DFT results

Crystal  Space group  System  observed  Functional  Result
TaW2ReP4  P-6m2  -  -  PET-OMat-S (machine-learned potential)  lowest optical phonon at the zone centre (negative if imaginary) 89.18 cm⁻¹
TaWMo2Si8  Pmmm  -  -  PBEsol  lowest optical phonon at the zone centre (negative if imaginary) 153.8 cm⁻¹; electron-phonon coupling constant λ 0.210; electrons' mean free path at 300 K 11.59 nm
YAgSn2S4  P2/m  +1% uniaxial strain along [001]  -  r2SCAN  lowest optical phonon at the zone centre (negative if imaginary) -54.08 cm⁻¹
PtCu3  Pm-3m  under biaxial strain of +2.4% in the (001) plane  -  SevenNet-0 (machine-learned potential)  lowest optical phonon at the zone centre (negative if imaginary) 94.00 cm⁻¹
HfAuCu4  F-43m  pressurized to 8 GPa  -  r2SCAN  lowest optical phonon at the zone centre (negative if imaginary) 115.2 cm⁻¹
HfNbZn2  Fm-3m  -  -  WC  lowest optical phonon at the zone centre (negative if imaginary) 147.8 cm⁻¹
strontium peroxide  Cmcm  ε = -3% along [100], all other strain components zero  -  GAM  lowest optical phonon at the zone centre (negative if imaginary) 68.19 cm⁻¹; mean electronic relative permittivity 2.804; long-wavelength refractive index (mean over directions) 1.675
Sb2S2Se  R-3m  -  -  optB86b-vdW  lowest optical phonon at the zone centre (negative if imaginary) 56.51 cm⁻¹
Al6PAs4Sb  P3m1  on the lattice of Ga6PAs4Sb  -  r2SCAN  lowest optical phonon at the zone centre (negative if imaginary) 41.85 cm⁻¹
Al3PSb2  P3m1  -  -  PBEsol  lowest optical phonon at the zone centre (negative if imaginary) 35.13 cm⁻¹; mean lattice thermal conductivity at 300 K 18.83 W/(m K); lattice thermal conductivity across the c axis at 300 K 21.38 W/(m K); mean lattice thermal conductivity at 300 K with a single isotope of each element 19.07 W/(m K)
AgCd2GaTe4  I-42m  under biaxial strain of -0.5% in the (001) plane  -  PBEsol  lowest optical phonon at the zone centre (negative if imaginary) 32.16 cm⁻¹
BaYF5  P4/mmm  under biaxial strain of -2.25% in the (001) plane, other dimensions fixed  -  PBEsol  lowest optical phonon at the zone centre (negative if imaginary) 97.98 cm⁻¹; mean electronic relative permittivity 2.776; long-wavelength refractive index (mean over directions) 1.666; birefringence (extraordinary less ordinary index) -0.022
Ca2Co4B4ON  Cmmm  +2.4% [100] uniaxial strain  -  HSE06  lowest optical phonon at the zone centre (negative if imaginary) 165.3 cm⁻¹
ordered In0.5Ga0.5As  R3m  -  In0.5Ga0.5As (alloy, F-43m): thermal conductivity 0.05 W/(cm K) (polycrystal, lattice part, minimum of the alloy series)  r2SCAN  lowest optical phonon at the zone centre (negative if imaginary) 38.77 cm⁻¹; mean lattice thermal conductivity at 300 K 15.54 W/(m K); lattice thermal conductivity across the c axis at 300 K 16.69 W/(m K); mean lattice thermal conductivity at 300 K with a single isotope of each element 15.67 W/(m K)
CaAlGa3O7  P1  -1% [010] uniaxial strain  -  CHGNet 0.3.0 (machine-learned potential)  lowest optical phonon at the zone centre (negative if imaginary) 75.28 cm⁻¹
Sn2O3  C2/m  +2% biaxial strain in the (001) plane, other dimensions held  -  HSE06+D3(BJ)  lowest optical phonon at the zone centre (negative if imaginary) 65.57 cm⁻¹
nickel germanide  P213  -  -  PBEsol  lowest optical phonon at the zone centre (negative if imaginary) 82.39 cm⁻¹
beta-PdCu  -  under biaxial strain of -1.5% in the (111) plane  -  LDA  lowest optical phonon at the zone centre (negative if imaginary) 222.3 cm⁻¹
Nb3CrC4  Pm-3m  +1% biaxial strain in the (001) plane  -  r2SCAN  lowest optical phonon at the zone centre (negative if imaginary) 185.4 cm⁻¹
HfTi2SiO8  Cmm2  pressurized to 4.5 GPa  -  PBEsol  lowest optical phonon at the zone centre (negative if imaginary) -140.9 cm⁻¹
LiLa2AuO2Te2  P-4m2  under biaxial strain of +1.5% in the (001) plane  -  r2SCAN  lowest optical phonon at the zone centre (negative if imaginary) 28.98 cm⁻¹; mean electronic relative permittivity 7.659; long-wavelength refractive index (mean over directions) 2.767
LiSi2P3  Imm2  applied [001]–[100] shear of +2.25%  -  PBEsol  lowest optical phonon at the zone centre (negative if imaginary) 81.85 cm⁻¹
gallium oxide  R3m  -  Ga2O3 (β, C2/m): thermal conductivity 21 W/(m K)  r2SCAN  lowest optical phonon at the zone centre (negative if imaginary) 130.1 cm⁻¹; mean lattice thermal conductivity at 300 K 7.697 W/(m K); lattice thermal conductivity across the c axis at 300 K 7.723 W/(m K); lattice thermal conductivity along the c axis at 300 K 7.644 W/(m K); mean lattice thermal conductivity at 300 K with a single isotope of each element 7.733 W/(m K)
Li2CdI4  P-42m  under biaxial strain of +2.4% in the (001) plane, other dimensions fixed  -  r2SCAN  lowest optical phonon at the zone centre (negative if imaginary) 40.27 cm⁻¹; mean electronic relative permittivity 3.326; long-wavelength refractive index (mean over directions) 1.824; birefringence (extraordinary less ordinary index) 0.009
ReIr5  Cmmm  -  -  r2SCAN  lowest optical phonon at the zone centre (negative if imaginary) 104.2 cm⁻¹
Hf2GaBi3  P-4m2  -  -  HSE06  lowest optical phonon at the zone centre (negative if imaginary) 58.55 cm⁻¹
ZrCu5Ga  P4/mmm  -  -  PBEsol  lowest optical phonon at the zone centre (negative if imaginary) -53.29 cm⁻¹
B4N2PAs  P3m1  pressurized to 6 GPa  -  r2SCAN  lowest optical phonon at the zone centre (negative if imaginary) 135.9 cm⁻¹
pyrite FeS2  Pa-3  at 15 GPa  FeS2 (pyrite, Pa-3) at ambient pressure: thermal conductivity 37.9 W/(m K) (273 K)  r2SCAN  lowest optical phonon at the zone centre (negative if imaginary) 239.8 cm⁻¹; mean lattice thermal conductivity at 300 K 74.85 W/(m K); mean lattice thermal conductivity at 300 K with a single isotope of each element 82.97 W/(m K)
TaIr3  P63/mmc  -  -  r2SCAN  lowest optical phonon at the zone centre (negative if imaginary) 109.7 cm⁻¹
chalcopyrite zinc tin arsenide  -  under biaxial strain of -1% in the (001) plane  -  PET-MAD-S 1.6 (machine-learned potential)  lowest optical phonon at the zone centre (negative if imaginary) 71.19 cm⁻¹
NaCd2GaO4  I-42m  -  -  MACE-MPA-0 (machine-learned potential)  lowest optical phonon at the zone centre (negative if imaginary) 89.88 cm⁻¹